When gaseous GeHMe2Cl⁻ (doublet, anion of: chlorodimethylgermane) is calculated with ωB97X-D3(BJ) (remark: the ion is at best metastable), the C-Ge-H angle is 102 degrees and the Cl-Ge-H angle is 157 degrees.